| Formula | System | Theory | Remark | Result |
|---|---|---|---|---|
| MgO | H(i)-N(O) associate, q = -1, S = 1/2, approximate Cs symmetry | HSE | this charge is never the stable one | spin population summed over all H atoms 0.51 electrons; spin population summed over all Mg atoms 0.02 electrons; spin population summed over all N atoms 0.00 electrons; spin population summed over all O atoms 0.47 electrons |
| monoclinic HfO2 | H(i)-In(Hf) associate, charge state -1, total spin 1/2, approximate point group C1 | r²SCAN on HSE06 geometries | this charge is never the stable one | spin population summed over all H atoms 0.01 electrons; spin population summed over all Hf atoms 0.64 electrons; spin population summed over all In atoms 0.00 electrons; spin population summed over all O atoms 0.35 electrons |